Computed values

tetragonal Fe2VAl in No. 123 (temperature: 300) was studied in Boltzmann equation in PET-MAD, on a structure that the potential relaxed and DFT didn't, where its relative coherence contribution to the lattice thermal conductivity at 300 K (BTE, machine-learned potential) equals 0.80 %, its four-phonon scattering rate normalized to the total rate for heat-carrying phonons at 300 K (BTE with MLP force constants) equals 5.5 %, its cutoff MFP giving half of the total lattice thermal conductivity at 300 K by the BTE with a machine-learned force field equals 59.0 nm, its phonon thermal conductivity along a at 300 K from the BTE with MLIP force constants equals 52.98 W/m·K, its lattice thermal conductivity κb at 300 K from BTE calculations with an ML potential equals 52.98 W/m·K and its lattice thermal conductivity κL in the c direction at 300 K from the phonon BTE with a machine learning interatomic potential equals 51.15 W/m·K. Experiment gives Fe2VAl (Heusler, Fm-3m) a thermal conductivity of 27 W/(m K) (300 K). Experiment gives Fe2VAl (phase not stated) a thermal conductivity of 26 W/(m K) (total, unsubstituted alloy). Within Boltzmann equation in PET-MAD, on a structure that the potential relaxed and DFT didn't, tetragonal ordered In0.5Ga0.5As in No. 122 (temperature: 300) is found to have a relative coherence contribution to the lattice thermal conductivity at 300 K (BTE, machine-learned potential) of 1.09 %, a four-phonon scattering rate normalized to the total rate for heat-carrying phonons at 300 K (BTE with MLP force constants) of 10.3 %, a cutoff MFP giving half of the total lattice thermal conductivity at 300 K by the BTE with a machine-learned force field of 232.2 nm, a phonon thermal conductivity along a at 300 K from the BTE with MLIP force constants of 16.09 W/m·K, a lattice thermal conductivity κb at 300 K from BTE calculations with an ML potential of 16.09 W/m·K and a lattice thermal conductivity κL in the c direction at 300 K from the phonon BTE with a machine learning interatomic potential of 14.60 W/m·K. In experiments on In0.5Ga0.5As (alloy, F-43m), the thermal conductivity is 0.05 W/(cm K) (polycrystal, lattice part, minimum of the alloy series).